DFT results

At the PBEsol+SOC + Boltzmann transport level, fcc Ir(100) with 7.6 H atoms per nm², deposited at random and annealed (mean of 2 samples, 118 Å² surface cell) (remark: the same calculation in r2SCAN missed its lab check) shows a diffuseness 1 - p of electron scattering (share of drift momentum lost, 0 if specular) of 0.456 and an added resistivity times thickness per surface of a thick film of 3.51 μΩ cm nm.